DFT results

crystal	symmetry	system	functional	remark	configurational energy relative to the ordered Imma structure containing 46% unlike pairs [meV atom⁻¹]
orthorhombic MgAg2TeSe4	Imma	Imma ordering, 62% unlike pairs	SCAN+rVV10	doubtful: it includes the strain energy of another functional's geometry	9.127